1. ZnCd3STe2Se in Pm: PBEsol isotropic aggregate V_S 1.656 km/s, Debye temperature Θ_D from the average sound velocity 181.3 K